DFT results

[CHGNet 0.3.0 (machine-learned potential)] SrRu2TiO6 (P4/mmm): elastic stiffness coefficient c11 = 344.0 GPa, elastic stiffness coefficient c12 = 146.3 GPa, elastic stiffness coefficient c13 = 159.5 GPa, elastic stiffness coefficient c33 = 480.2 GPa, elastic stiffness coefficient c44 = -72.72 GPa